Calculated properties

Compound; System; Theory; Remark; Ge 3d5/2 core ionization energy (relative to the vacuum level of the surface with no adsorbate, calibrated using one experimental peak) [eV]; Ge 3d5/2 BE shift from the substrate signal [eV]
bare Ge(100) in the p(2×2) buckled-dimer reconstruction; "surface Ge atom (bonded to 3 Ge, and to C of the adsorbate; 0.6 Å below the adsorbate-free surface's top heavy atom) beside intact adsorbed CF3COOH, adsorbed at a surface density of 0.78 × 10¹⁴ per cm²"; PBEsol ΔSCF on r²SCAN+rVV10 geometries; a 3p hole stands in for the 3d one; 33.80; -0.02